First-principles data

AuCu3-type UGe3 (Pm-3m), neutral Ge vacancy, Ge-rich by r2SCAN → E_form 0.62 eV
SrPdIn2 (Cmcm, No. 63), neutral vacancy on the indium sublattice (V(In)), In-rich by r2SCAN → E_form 1.52 eV